DFT results

According to DFT-PBEsol, the band of the antisymmetric C-H stretch of CH3 bonded to O (6 modes per cell) at the reacting site before the step O-Hf(OMe)3* + H2S → O-Hf(OMe)2(SH)* + MeOH (earlier: Hf(OMe)4 monomer binds at O-H and loses OMe as MeOH) on α-cristobalite SiO2(101) with 4.9 single silanols per nm² (1.6 nm² cell) (remark: not checked against measurements) has an infrared intensity (per cell, field normal to the surface) of 23 km/mol.